Simulation summary

When tetragonal SnGa₄Sb₂Te [No. 121] is calculated with HSE06 with spin-orbit coupling where it matters, at 300 K, the density-of-states mass of the electrons in HSE06 is 0.04 mₑ.
When triclinic In₃AsS₆ [No. 2] is calculated with HSE06 with spin-orbit coupling where it matters, at 300 K, the density-of-states mass of the electrons in HSE06 is 0.44 mₑ.